Computed values

## Li₄PH [I4₁/a], (001) slab, 15.1 Å film
WC results
ionization potential: 3.4 eV